Simulation summary

tetragonal O6 V2 W1 (P42/mnm), (001) face, d_slab = 4.3 Å | DFT (PBEsol) | surface formation energy: 1.6 J m-2
triclinic vanadium(III) sulfide (P-1) | DFT (PBEsol) | density of electronic states g(E) within roughly 0.4 eV on either side of the Fermi level: 0.604 states/eV per atom | spin polarisation of the electronic states near the Fermi level: 15.54 % | highest spin magnetic moment among all atomic sites: 1.409 μB